1. Zn(IO3)(OH) (Cc): DD-r2SCANH with spin-orbit coupling excess of the least direct gap over the band gap by DD-r2SCANH 0.22 eV
2. hexagonal La2Au12Ga7 (P-6): r2SCAN volume 19.0 Å³ per atom
3. tetragonal LuLF (I41/a): HSE06 formation energy -3.88 eV per atom
4. miassite (Rh17S15), interstitial helium atom (He_i): r2SCAN binding energy of one added He atom -1.59 eV, volume that one added He atom takes up 6.3 Å³, change of the cell's net moment with one He atom added 0.00 μB
5. SbTe2 (P-3m1), (01-12) surface: rev-vdW-DF2 surface energy 0.35 J/m²
6. Ba2Ni2Ga (R-3m): optB86b-vdW volume 28.6 Å³ per atom
7. cubic PaScTc2 (Fm-3m), (1 1 0) facet: r2SCAN+rVV10 surface energy 2.01 J/m²
8. A15 Ti3Ir, (3 1 0) facet: r2SCAN+rVV10 surface energy 2.57 J/m²
9. tetragonal Ba3Fe2O6 (I4/mmm): HSE06 theoretical least direct gap 3.17 eV, theoretical band gap with spin-orbit coupling 2.98 eV
10. tetragonal Nb2Si (I4/mcm): r2SCAN density 7.26 g/cm³, energy above competing phases 25 meV/atom, cohesive energy 6.47 eV/atom, states at Fermi level 0.60 per eV per atom
11. triclinic Cu3Nb2O8 (P-1), (0 0 1) facet: r2SCAN+U surface energy 0.80 J/m²
12. cubic PuPd7 (Fm-3m): r2SCAN magnetic moment 0.00 μB per atom
13. CuHg2AlTe4 (Pmn21), (110) surface: the study of adsorption in HSE06+D4 (starting from r2SCAN's structures) adsorption energy of CO by HSE06+D4 -0.51 eV
14. Ba2Zn3Si (Fmmm): r2SCAN volume 27.7 Å³ per atom
15. hexagonal Sr3AsP2 (P-62m): HSE06 magnetic moment 0.00 μB per atom
16. Gd2Os (I4/mmm): r2SCAN largest atomic moment 7.11 μB, magnetisation 0.00 T, size of the spin polarisation at Fermi level 0.00 %, lead of parallel spins over the best other order -16 meV per magnetic atom
17. β-tin(II) selenide: r2SCAN+rVV10 magnetic moment 0.00 μB per atom
18. hexagonal Nb12Al3C8 (P63/mcm): r2SCAN bulk modulus 212 GPa
19. rhombohedral antimony(III) selenide: r2SCAN+rVV10 theoretical excess of a free layer's least direct gap over its band gap 0.26 eV, depth of a free layer's highest filled level below the vacuum's 5.59 eV, step in the vacuum level across a free layer 0.00 eV, theoretical excess of a free layer's band gap over the crystal's 0.62 eV, net moment of a free layer 0 μB per nm²
20. rhombohedral KCu4Se2 (R-3m), (10-14) facet: r2SCAN work function 4.16 eV
21. monoclinic Cd4SiSe6 (Cc): r2SCAN+rVV10 density 5.52 g/cm³, energy above competing phases -15 meV/atom, cohesive energy 3.08 eV/atom; vs expt.: density 5.56 g/cm³ (α, monoclinic, experimental density)
22. tetragonal ZrGe2O6 (P42/mnm): r2SCAN+rVV10 magnetic moment 0.00 μB per atom
23. orthorhombic ScOsSi (Pnma): r2SCAN surface energy of the lowest termination of the easiest face 1.62 J/m²
24. LiSc2Os (Fm-3m), (110) surface: r2SCAN+rVV10 work function 3.78 eV